* Tl$_2$PdCl$_4$ (P4/mmm): r²SCAN+rVV10 m*$_{DOS}$ (electrons) 1.1 m₀, effective DOS N$_c$ (T = 300 K) 3e+19 per cm³, energy separation between the two lowest conduction bands 2.86 eV, effective mass of a hole (m*$_h$) 0.59 m₀, density of states effective mass of holes 0.58 m₀, valence-band effective DOS at room temperature 1.1e+19 per cm³